Simulation summary

## orthorhombic BaSrHfTiO6 (Pmmm)
r²SCAN results
remark: doubtful: it includes the strain energy of another functional's geometry
energy per atom referenced to the P42/mmc atomic arrangement: -2.569 meV per atom